Calculated properties

When NiPt (disordered, Fm-3m) is measured, the saturation moment per atom is 0.25 μB (disordered, vibrating sample magnetometer). DFT-PBE gives tetragonal NiPt (I4_1/amd, #141) a magnetization M of 0.5 Bohr magnetons per atom.
WC gives tetragonal CdHf (P4/nmm, #129) (fixed TiCd cell) a mean density of states in a window of roughly ±0.2 eV centred on EF of 0.479 states/eV per atom and a mean Fermi velocity ⟨vF⟩ of 5.299 10⁵ m/s.
DFT (r2SCAN) predicts that tetragonal AsNbSi (P4/nmm, #129) has a heat of formation of -0.7 eV atom⁻¹.
PET-MAD-S 1.6 (machine-learned potential) gives trigonal C3NbTaV (P-3m1, #164) (P-3m1-ordered, unlike-pair fraction 33%) a Voigt–Reuss–Hill shear modulus of 156.3 GPa, a Hill Young's modulus EH of 386.3 GPa, a highest Γ-point phonon frequency of the simulation cell of 667.3 cm⁻¹, an energy per atom referenced to the P3m1 atomic arrangement of 1.077 meV per atom, a Poisson's ratio from the Hill-averaged bulk and shear moduli of 0.235 and a longitudinal sound speed in the polycrystalline material of 6.884 km s⁻¹.
DFT-PBEsol gives cubic CoFeO6Sr2 (Fm-3m, #225) a mean density of states in a window of roughly ±0.2 eV centred on EF of 0.437 states/eV per atom, a DOS spin polarization near EF of -62.95 % and a maximum local spin moment of 2.661 μ_B.
SevenNet-l3i5+D3(BJ) (machine-learned potential) gives monoclinic O4SiTi (P2, #3) (+1.6% strain along [010], no Poisson relaxation) a total energy per atom referenced to zero strain of 0.495 meV per atom and a uniaxial stress σ (positive in tension) of 0.640 GPa.
DFT-PBE predicts that rhombohedral NiPd (R-3m, #166) has a magnetization M of 0.5 Bohr magnetons per atom.
DFT-PBE predicts that trigonal InNiPZn (P3m1, #156) has a mean density of states in a window of roughly ±0.2 eV centred on EF of 0.403 states/eV per atom and a mean Fermi velocity ⟨vF⟩ of 7.026 10⁵ m/s.
When Si3N4 (amorphous) is measured, the electron mass is 0.5 m_e (film, approximate value). DFT-PBE gives α-Si3N4 (P31c) (-3% biaxial strain in the (0001) plane) (remark: doubtful) an effective mass of electrons of 0.79 mₑ.
DFT-PBE predicts that tetragonal Ga2LaO6Y (P4/mmm, #123) (under 12 GPa) has a volume per atom of 11 Å3/atom.
PET-OMAD-S (machine-learned potential) predicts that cubic Rb3Bi (Fm-3m) (+0.8% uniaxial strain along [110]) has a volume per atom of 44 Å3/atom.
PBE+D3(BJ) predicts that trigonal MoSTe (P3m1, #156) (+0.5% biaxial strain parallel to (0001)) has an a of 3.336 Å, a lattice parameter c of 25.67 Å, a D_calc of 6.860 g/cc, a mean distance to the closest neighbouring atom of 2.542 Å, a shortest S–neighbor distance in the first coordination shell of 2.417 Å and a longest S bond length in the first coordination shell of 2.442 Å.
rev-vdW-DF2 gives tetragonal CuO4Sn3 (P4mm, #99) (+2% biaxial strain parallel to (001)) a volume per atom of 17 Å3/atom.
SevenNet-0 (machine-learned potential) gives trigonal Cs5I6Rb (P-3m1, #164) a heat of formation of -1.7 eV atom⁻¹.
HSE03 predicts that orthorhombic ordered Si0.5Sn0.5 (Pmm2, #25) has a computed Eg (direct) of 0.179 eV.
DFT (r2SCAN) gives tetragonal AlCdTe4Tl (I-4, #82) a computed Eg (direct) of 0.891 eV.
PET-MAD-S 1.6 (machine-learned potential) gives Pb3GeSi2N8 (Pm) a heat of formation of 0.2 eV atom⁻¹.
PET-OMAD-S (machine-learned potential) gives hexagonal AlP3Sc2 (P-6m2, #187) (under 5 GPa) a volume per atom of 17 Å3/atom.
DFT-PBE predicts that tetragonal OV (I4/mmm, #139) (under 8 GPa) has a magnetization M of 0.0 Bohr magnetons per atom.
DFT (LDA) predicts that FePdCo2 (I4/mmm) (-2.4% biaxial strain in the (001) plane) has a magnetization M of 1.6 Bohr magnetons per atom.
DFT (LDA) gives cubic C (Ia-3, #206) a lowest zone-centre optic mode frequency (negative when imaginary) of 775.6 cm⁻¹.
revTPSS predicts that trigonal Al3AsP2 (P3m1, #156) has an effective mass of electrons of 0.31 mₑ.
PET-OMAD-S (machine-learned potential) gives WGeO4 (I-4m2) a lowest zone-centre optic mode frequency (negative when imaginary) of 21.32 cm⁻¹.
PET-OMAD-S (machine-learned potential) predicts that orthorhombic O4TiW (Cmmm, #65) (+2.25% uniaxial deformation along [001]) has a total energy per atom referenced to zero strain of 4.627 meV per atom and a uniaxial stress σ (positive in tension) of 6.050 GPa.